- monoclinic AlGaO₃(001) (space group C2/m, monoclinic), film 22.0 angstroms in thickness: LDA surface energy σ 2.4 J/m²
- Ta₄N₅(001) (space group I4/m, tetragonal), film 8.6 angstroms in thickness: SevenNet-0 (machine-learned potential) surface energy σ 1.3 J/m²
- NbAlO₄(010) (space group Pbcn, orthorhombic), film 5.6 angstroms in thickness: PBEsol surface energy σ 0.8 J/m²
- IrO₂(001) (space group P4₂/mnm, tetragonal), film 4.8 angstroms in thickness: LDA surface energy σ 3.5 J/m²
- Au (space group Im-3m), (110) surface, 9.2 Å film: PBE+D3(BJ) (remark: doubtful: it includes the strain energy of another functional's geometry) surface energy σ 1.4 J/m² [observed: Au (Fm-3m): mean surface energy 1.41 J/m² (at melting point, in vacuum, zero creep)]
- α-Ga₂O₃(0001), film 6.7 angstroms in thickness: PBEsol surface energy σ 1.0 J/m²
- PdSe2 (space group Pa-3), (001) surface, 9.2 Å film: PET-MAD-S 1.6 (machine-learned potential) surface energy σ 0.3 J/m²
- YScInN3 (space group I4mm), (110) surface, 4.7 Å film: r2SCAN surface energy σ 1.0 J/m²
- t-Te(0001), film 8.0 angstroms in thickness: r2SCAN surface energy σ 0.6 J/m²
- Al₂Ga₃As₅(112̄0) (space group R3m, rhombohedral), film 8.0 angstroms in thickness: PBEsol surface energy σ 0.7 J/m²
- InAgAu₃(112̄0) (space group P3m1, trigonal), film 4.6 angstroms in thickness: r2SCAN (remark: doubtful: it includes the strain energy of another functional's geometry) surface energy σ 0.8 J/m²
- B2 CoTi(110) (space group Pm3̄m, cubic), film 4.2 angstroms in thickness: MEAM (force field) surface energy σ 2.5 J/m²
- BiIn(001) (space group P4/nmm, tetragonal), film 4.9 angstroms in thickness: revPBE (remark: doubtful: it includes the strain energy of another functional's geometry) surface energy σ 0.1 J/m²
- ZnMnOS(112̄0) (space group P3m1, trigonal), film 7.3 angstroms in thickness: PET-OMat-S (machine-learned potential) surface energy σ 0.4 J/m²
- Sn₂Hf(0001) (space group P6₂22, hexagonal), film 7.6 angstroms in thickness: r2SCAN (remark: doubtful: it includes the strain energy of another functional's geometry) surface energy σ 1.3 J/m²
- VO₂(B) (space group C2/m, monoclinic), (100) facet, film 11.5 angstroms in thickness: MACE-MPA-0 (machine-learned potential) surface energy σ 0.7 J/m²
- HfZrO4 (space group Pc), (010) surface, 15.1 Å film: LDA (remark: doubtful: it includes the strain energy of another functional's geometry) surface energy σ 2.2 J/m²
- PdTe₂(111) (space group Pa3̄, cubic), film 7.6 angstroms in thickness: MACE-MPA-0 (machine-learned potential) surface energy σ 0.4 J/m²
- ScCdInO4 (space group R3m), (11-20) surface, 3.4 Å film: PET-MAD-S 1.6+D3(BJ) (machine-learned potential) surface energy σ 1.1 J/m²
- wurtzite AlP(101̄0) (space group P6₃mc, hexagonal), film 10.0 angstroms in thickness: BLYP (remark: doubtful: it includes the strain energy of another functional's geometry) surface energy σ 0.7 J/m²
- TiHfSi₂(112̄0) (space group R3̄m, rhombohedral), film 3.8 angstroms in thickness: PET-OMAD-S (machine-learned potential) surface energy σ 2.0 J/m²
- 4H-Ag(0001), film 11.7 angstroms in thickness: MACE-MPA-0 (machine-learned potential) surface energy σ 0.7 J/m² [observed: Ag (Fm-3m): mean surface energy 1.14 J/m² (crystal-vapor)]
- PtAl2 (space group I4/mcm), (100) surface, 15.2 Å film: PBEsol (remark: doubtful: it includes the strain energy of another functional's geometry) surface energy σ 1.6 J/m²
- NiRu(110) (space group P4/mmm, tetragonal), film 10.9 angstroms in thickness: r²SCAN+rVV10 (remark: doubtful: it includes the strain energy of another functional's geometry) surface energy σ 3.1 J/m²